Calculated properties

## bare W(110), surface W atom (bonded to 10 W, and to C and Mo of the adsorbate; level with the adsorbate-free surface's top heavy atom; one of 2 alike) beside the adsorbed product of the step Mo(CO)6 → Mo(CO)5* + CO*, coverage 0.88 per nm²
r²SCAN+rVV10 results
remark: the product may have lower forms
length of the shortest tungsten–tungsten bond: 2.69 Å
longest W-W bond distance: 3.29 Å
length of the W-C bond to the adsorbed species: 2.32 Å
length of the W-Mo bond to the adsorbed species: 2.81 Å